Calculated properties

Q: What does r²SCAN+rVV10 give for a C atom (bonded to H, 2 C and Sc, and to Cu of the surface) of intact adsorbed ScCp3 on uncovered (111) face of copper (coverage 1.14 per nm²) (remark: partly dissociated, with a bond stretched by over 18%)?
A: The d(C–H) is 1.12 Å, the d(C–C) is 1.44 Å, the d(C–Sc) is 2.62 Å, the C(adsorbate)-Cu(surface) bond distance is 2.38 Å and the height above the topmost non-hydrogen atom of the adsorbate-free surface is 2.3 Å.

Task: estimate the ωB97M-V//ωB97X-D3(BJ) result for the gas-phase dissociation CoEt(CO)4 → CoEt(CO)3 + CO (remark: not checked against measurements).
Answer: dissociation energy at 0 K 0.85 eV

Task: estimate the hybrid DFT (HSE06) result for Zn on the Si site (ZnSi) in 4H-silicon carbide (on the hexagonal site of Si, net spin 1 μB at charge -1 and 0 μB at charge -2) (remark: such values missed their lab check).
Answer: emission FWHM at 0 K for electron capture in charge state -1 0.39 eV and photoluminescence linewidth at 0 K for recombination of a valence-band hole with the defect in charge state -2 0.33 eV

Q: What does PBEsol on r²SCAN geometries give for the recoil ejection of NH from the surface of AlN(10-10), with one OH on each top Al and one H on each top N (kick along the outward normal to the group NH as a whole, which has 3 N-Al bonds to the surface and whose N lies 2.25 Å below the highest atom, 0.93 nm² cell at 0 K) (remark: not checked against measurements)?
A: The unrelaxed removal energy of neutral NH (all atoms fixed) is 8.11 eV.

Q: What does r²SCAN on r²SCAN+rVV10 geometries give for a surface Zr atom (bonded to 6 O, and to S of the adsorbate; 1.1 Å below the adsorbate-free surface's top heavy atom) beside reacted EtSH (split into C2H5S (on Zr) and H (on O)) on bare (001) surface of monoclinic ZrO2 (coverage 0.93 per nm²) (remark: the surface is metastable, as it has a lower form; other products may be lower)?
A: The Bader atomic charge q(Zr) in the electronic ground state is 2.59 e and the net Bader charge of the core-ionized zirconium atom, core-hole charge included is 2.57 e.

Task: estimate the DFT (r2SCAN) result for intermetallic Pd2In (space group Pnma).
Answer: unit-cell parameter a 5.6613 Å, b 4.2276 Å and c-axis length 8.2858 Å

Task: estimate the LC-ωPBE-D3(BJ)/SMD//B3LYP-D4 result for H3PO4-assisted hydrolysis of the Si–N bond in the silicon nitride cluster model Si(NH2)3-N(SiH3)2 in aqueous solution (3 further explicit waters, etchant at 1 mol/L, associative path) (remark: this method missed its lab check; the change with temperature is unreliable; probably overstates the barrier, as another protonated group would leave first; another of the molecules may react from a side branch more easily; ωB97M-V's Si-N barriers are far below those from measured etch rates).
Answer: log10 of the pseudo-first-order Eyring rate constant per bond in s⁻¹ at 80 °C and 1 mol/L etchant 3.5 and log10 of the pseudo-first-order Eyring rate constant per bond in s⁻¹ at 160 °C and 1 mol/L etchant 5.2

Task: estimate the PBE0-D3(BJ) on r²SCAN+rVV10 geometries result for the reaction Sn-O + HF → Sn-F + H-O of one molecule with one Sn-O bond in ZnSnO3 in non-crystalline form (at one 2.03 Å bond picked for a low product, with the attacked Sn bonded to 5 O, and the leaving O to 3 Sn at angles of 114° and 144° to the bond) (remark: a learned potential made the glass).
Answer: theoretical Γ-point band gap of the cell before the molecule is introduced 3.13 eV